Computed values

We ran HSEsol on CdMgS2 (Pmc21, orthorhombic) and found that its formation energy from the elements is -1.17 eV per atom.
We ran r²SCAN+rVV10 on AgK2Sb (Cmcm, orthorhombic) and found that its formation energy from the elements is -0.48 eV per atom.